DFT results

* La₂Pt₂O₇ (Fd3̄m, cubic): r²SCAN magnetic moment 0.00 μB/atom